DFT results

PrAgAl3 (I4mm, no. 107), (100) plane strained biaxially by +1.5% by HSE -> volume 20.9 A^3/atom
Mn7S2Te5 (R3m, no. 160) by MACE-MPA-0 (machine-learned potential) -> volume 29.9 A^3/atom
In4PAsSb2 (Aem2, no. 39) by GAM -> volume 33.2 A^3/atom
C2H12Ga2N2 (P2_1/c, no. 14) by rVV10 -> volume 9.5 A^3/atom
V5MoRu4 (P4/mmm, no. 123) by r2SCAN+rVV10 -> volume 13.4 A^3/atom
MoIr3Si5 (P3m1, no. 156) by mBEEF -> volume 15.4 A^3/atom
Nb5WCo4 (P4/mmm, no. 123) by GGA-PBEsol -> volume 14.3 A^3/atom
BrI (Cmcm, no. 63), (001) plane strained biaxially by -1% by optPBE-vdW (remark: doubtful: it relaxed to a cell whose proportions differ from the given one's by over 8%) -> volume 38.8 A^3/atom